Simulation summary

formula & symmetry & system & method & remark & Re impurity formation energy in the Cu-rich limit, referenced to bulk Re [eV] & Re impurity formation energy in the Al-rich limit, referenced to bulk Re [eV] \\
\hline
CuAl2 & I4/mcm & Re on Cu's site, rich limits set by the pure elements or spontaneous vacancies, ignoring other compounds & DFT-r2SCAN & not checked against measurements & 0.55 & 0.07 \\